Calculated properties

r²SCAN+rVV10 predicts that layered hexagonal (held flat) AlN with Lu on 33.3% of the cation sites (clamped to the wurtzite phase's (0001) plane at -3% biaxial strain, one quasi-random Al32Lu16N48 cell) (remark: the same calculation in HSE06 missed its lab check) has a computed VBM–CBM gap (counting any defect levels) of 2.60 eV.
B2GP-PLYP-D3(BJ)//ωB97X-D3(BJ) predicts that the gas-phase ion-pair formation e⁻ + EtCp → C5H4⁻ (SMILES [C]1C=CC=C1) + C2H5⁺ + e⁻ (parent molecule: ethylcyclopentadienyl radical) (remark: not checked against measurements) has a thermodynamic threshold energy at 0 K of 10.70 eV.